DFT results

Formula  Space group  Method  Lowest optical phonon frequency at Γ (imaginary shown as negative) [cm⁻¹]
Y$_2$La$_4$Pd$_3$Pt$_3$  I4/mmm  PET-MAD-S 1.6 (machine-learned potential)  26.08
KAgC$_2$  P4/mmm  optB86b-vdW  63.96